Computed values

[r²SCAN+rVV10] pristine 4H-SiC(11-20) slab after HCl adsorption at 3.7 per nm², 1.07 nm² supercell: mean Bader charge before modification of surface Si bonded to 1 Cl of the added atoms = 2.76 e, Q_Bader (mean, after modification) of surface Si bonded to 1 added Cl = 2.95 e, pre-modification average Si–C back-bond distance (bonds that remain unbroken) at surface Si sites that bind 1 added Cl = 1.796 Å, mean Si–C back-bond length after modification, intact back bonds of surface Si bonded to 1 added Cl = 1.849 Å
[r²SCAN+rVV10] a rearranged form of bare monoclinic ZrO2(001), after adsorbing 11.2 HBr per nm², 1.07 nm² cell (remark: a rebuilt layer, which a real surface needn't reach): Bader charge before modification (mean), lifted surface Zr bonded to 6 added Br = 2.60 e, average Bader atomic charge after the modification, for lifted surface Zr bonded to 6 of the added Br = 2.25 e
[r²SCAN+rVV10] diamond(111), with one H on each top C atom, after replacing 9.1 H per nm² by Cl, 0.88 nm² supercell: mean Bader charge before modification of surface C bonded to 1 Cl of the added atoms = 0.02 e, Q_Bader (mean, after modification) of surface C bonded to 1 added Cl = 0.10 e, initial mean bond distance to back-bonded C neighbors, intact bonds, for surface C that takes up 1 added Cl = 1.532 Å, mean bond distance from surface C carrying 1 added Cl to its back-bonded C neighbors, intact bonds, after modification = 1.538 Å
[r²SCAN+rVV10] initially bare Pd(111), after adsorbing 11.4 Br per nm², 0.79 nm² cell (remark: a rebuilt layer, which a real surface needn't reach; its electronic state is in doubt; r2SCAN+rVV10's magnetism here may be an artefact): mean Bader charge before modification of surface Pd bonded to 2 Br of the added atoms = -0.04 e, Q_Bader (mean, after modification) of surface Pd bonded to 2 added Br = 0.14 e, initial mean bond distance to back-bonded Pd neighbors, intact bonds, for surface Pd that takes up 2 added Br = 2.754 Å, mean bond distance from surface Pd carrying 2 added Br to its back-bonded Pd neighbors, intact bonds, after modification = 2.766 Å
[r²SCAN+rVV10] initially bare Au(100), after adsorbing 8.9 F per nm², 1.34 nm² cell (remark: a rebuilt layer, which a real surface needn't reach): mean Bader charge before modification of surface Au bonded to 1 F of the added atoms = -0.05 e, Q_Bader (mean, after modification) of surface Au bonded to 1 added F = 0.27 e, initial mean bond distance to back-bonded Au neighbors, intact bonds, for surface Au that takes up 1 added F = 2.891 Å, mean bond distance from surface Au carrying 1 added F to its back-bonded Au neighbors, intact bonds, after modification = 2.888 Å
[r²SCAN+rVV10] initially bare Rh(100), after adsorbing 10.5 F per nm², 1.15 nm² cell (remark: its electronic state is in doubt): mean Bader charge before modification of surface Rh bonded to 1 F of the added atoms = -0.04 e, Q_Bader (mean, after modification) of surface Rh bonded to 1 added F = 0.31 e, initial mean bond distance to back-bonded Rh neighbors, intact bonds, for surface Rh that takes up 1 added F = 2.650 Å, mean bond distance from surface Rh carrying 1 added F to its back-bonded Rh neighbors, intact bonds, after modification = 2.639 Å
[r²SCAN+rVV10] initially unpassivated AlN(10-10) with chlorine adsorbed to an areal density of 13.0 atoms/nm², 0.93 nm² supercell (remark: a rebuilt layer, which a real surface needn't reach): Bader charge before modification (mean), lifted surface Al bonded to 4 added Cl = 2.50 e, average Bader atomic charge after the modification, for lifted surface Al bonded to 4 of the added Cl = 2.46 e
[r²SCAN+rVV10] fluorinated anatase TiO₂(101) with 5.2 terminal and 5.2 bridging F per nm², after replacement of 2.6 O per nm² by 2 F each, 1.16 nm² supercell (remark: a rebuilt layer, which a real surface needn't reach): mean Bader charge before modification of surface Ti bonded to 1 F of the added atoms = 2.40 e, Q_Bader (mean, after modification) of surface Ti bonded to 1 added F = 2.41 e, mean back-bond length before the modification step for surface titanium that takes up 1 added F (only bonds to fluorine and oxygen that remain intact) = 1.962 Å, mean interatomic distance along the retained back-bonds between surface Ti bound to 1 newly introduced F and its F and O neighbours, following modification = 1.928 Å